Computed values

Calculations on O at an interstitial site adjacent to C at an interstitial site (O_i–C_i) in Si (charge 0, Cs symmetry, local vibrational mode: the 2nd highest of 5) with r²SCAN yield a harmonic wavenumber of 872 cm-1, a harmonic wavenumber (64-site cell, one k-point) of 863 cm-1 and a harmonic wavenumber (¹³C in place of ¹²C at the defect's C) of 848 cm-1.